Formula	Space group	Functional	Mean plasma frequency [eV]
orthorhombic CaAu2Al	Pnma	r2SCAN, from the Fermi surface	3.88
Sr2HgN	Cmcm	r2SCAN, from the Fermi surface	2.63
Sc3Pt2	I4/mmm	r2SCAN+rVV10, from the Fermi surface	5.04
hexagonal Ni3Zn4	P6_3/m	r2SCAN, from the Fermi surface	4.94